Simulation summary

Within hybrid DFT (HSE06), GaAlN2 in R3m is found to have a theoretical least direct gap of 3.88 eV, a theoretical band gap with spin-orbit coupling of 3.88 eV, a density of 4.76 g/cm³ and an energy above competing phases of 24 meV/atom.